Calculated properties

With rigid-ion Morse (force field), we obtain for Zn2MgO3 (Cm) (-1% (001) biaxial strain) an atomic volume of 11.7 Å³ per atom.
Calculations on Zr2Hf3N5 (Immm) with DFT (PBE) yield a ρ of 11.02 g/cm³, a mean nearest-neighbour distance of 2.270 angstrom, a lattice parameter a of 3.223 angstrom, a cell parameter along the b axis of 4.561 angstrom, a length of lattice vector c of 16.16 angstrom and a mean distance d_avg of the 6 nearest atoms from the Zr site of 2.293 angstrom.
With WC, we obtain for WNb3S7Se (P3m1) (at 6 GPa) (remark: doubtful) a density of states within about 0.4 eV of the Fermi energy of 0.530 states/eV per atom.
Calculations on Al5P2As2Sb (I-4m2) with MACE-MPA-0 (machine-learned potential) (remark: without LO-TO splitting) yield a top zone-centre optical mode of 395 cm⁻¹.
With SevenNet-l3i5 (machine-learned potential), we obtain for AlLa3 (Pm-3m) an enthalpy of formation of -0.21 eV atom⁻¹.
Calculations on TaKO3 (Pnma) with DFT (r2SCAN) yield an electron band mass of 0.92 m_e. In experiments on TaKO3 (perovskite, Pm-3m), the electron mass is 0.69 m_e.
Calculations on SnGe2O6 (C2) (-1.2% (001) biaxial strain) with TPSS yield a ΔE vs. the undeformed cell of 0.869 meV per atom and a direction-averaged in-plane stress σip (positive for tension) of -0.567 GPa.
Calculations on rutile SnO2 with DFT (PBE) (remark: without LO-TO splitting) yield a top zone-centre optical mode of 707 cm⁻¹. In experiments on it, the highest zone-centre phonon is 776 cm⁻¹ (rutile, B2g Raman).
With DFT (PBEsol), we obtain for TaVO4 (Pnc2) a net magnetization of 0.33 μB/atom.
Calculations on Ni2GeSi (Pmc2_1) (+1.5% (001) biaxial strain) with DFT-LDA yield an atomic volume of 12.4 Å³ per atom.
Calculations on In2GaAlAs4 (P-4m2) (on the lattice of In2GaAlSb4) with DFT (r2SCAN) (remark: without LO-TO splitting) yield a top zone-centre optical mode of 285 cm⁻¹.
With HSE06@PBE, we obtain for ZrHf3O8 (Pmm2) (-0.8% (100) biaxial strain) a calculated direct band gap of 6.482 eV.